First-principles data

| Compound | Symmetry | Method | Result |
|---|---|---|---|
| WIr2Al | No. 123 | PET-MAD-S 1.6 (machine-learned potential) | modulus of rigidity (Hill average) 149.4 GPa; E_Hill 370.1 GPa; single-crystal elastic constant C11 476.9 GPa; single-crystal elastic constant C12 84.22 GPa; single-crystal elastic constant C13 163.7 GPa; single-crystal elastic constant C33 349.8 GPa |
| L12 YAl3 | - | PET-MAD-S 1.6 (machine-learned potential) | modulus of rigidity (Hill average) 59.31 GPa; E_Hill 138.5 GPa; single-crystal elastic constant C11 138.6 GPa; single-crystal elastic constant C12 34.96 GPa; single-crystal elastic constant C44 64.92 GPa; VRH Poisson's ratio 0.168 |